Calculated properties

At the DFT (PBEsol) level, the band of the O-H stretch of OH bonded to two Hf (3 modes per cell) at the reacting site before the step O-H* + O-Hf(OH)3* → (O)2Hf(OH)2* + H2O (earlier: HfCl4 binds at O-H and loses Cl as HCl, then H2O replaces the grafted group's Cl with OH, releasing HCl (three times)) on hydroxylated m-HfO₂(1̄11) with 2.3 terminal and 2.3 bridging OH groups per nm² (slab model with a cell area of 1.3 nm²) (remark: not checked against measurements) shows an infrared intensity (per cell, field normal to the surface) of 7.1 km/mol.